Simulation summary

formula  symmetry  functional  average interband ε₂ between 800 and 2500 nm
tetragonal Pt4Cu2In2B  I4/mmm  r²SCAN  23
tetragonal ZrV2Ga2  I4/mmm  r²SCAN  28